Simulation summary

Q: What does PBEsol ΔSCF on r2SCAN+rVV10 geometries give for a C atom (in a molecule with no bond to the surface; bonded to 3 H and C; one of 6 alike) of intact adsorbed SiH2(NHtBu)2 on α-cristobalite SiO₂ (101) with silanol number αOH = 4.9 nm⁻² (single silanols) (adsorbate coverage of 0.61 per nm²) (remark: its lab check passed, but had no case like this)?
A: The C 1s core ionization energy (relative to the vacuum level of the surface with no adsorbate, calibrated using one experimental peak) is 290.40 eV.